Task: estimate the rVV10 result for orthorhombic SnCdS2 in #47.
Answer: volume 23.2 Å³/atom

Task: estimate the MS1 result for monoclinic Rb2CaThO4 in #10.
Answer: volume 18.7 Å³/atom

Q: What does DFT (LDA) give for K2AgIrCl6 in P-3m1 (+0.5% uniaxial strain along [1-100])?
A: The volume is 24.9 Å³/atom.

Q: What does rVV10 give for Mo4STe7 in P3m1 (-3% uniaxial strain along [0001])?
A: The volume is 24.8 Å³/atom.